Computed values

| Formula | Symmetry | Theory | Remark | Highest-frequency Γ mode without LO–TO splitting [1/cm] |
|---|---|---|---|---|
| Nb2WRuN3 | Imm2 | PET-MAD-S 1.6 (machine-learned potential) | without LO-TO splitting | 595 |
| Cd1 Hg1 S1 Te1 | #156 | GGA-PBEsol | without LO-TO splitting | 257 |
| Cu3 In1 O2 | #166 | GGA-PBE | without LO-TO splitting | 594 |
| C3 Nb1 Ta2 | #71 | PET-OMat-S (machine-learned potential) | without LO-TO splitting | 609 |